Computed values

We ran DFT-PBEsol on NbWAl (P-6m2) (remark: doubtful: the cell is unstable against strain in DFT) and found that its C11 is 345.0 GPa, its C12 is 167.5 GPa, its C13 is 58.50 GPa, its C33 is 413.9 GPa and its C44 is -58.68 GPa.

When AgAsO3 (R3m) is calculated with DFT-PBE (remark: doubtful: the cell is unstable against strain in DFT), the C11 is -7.06 GPa, the C12 is 53.45 GPa, the C13 is -0.42 GPa, the C33 is 20.64 GPa and the C44 is -33.67 GPa.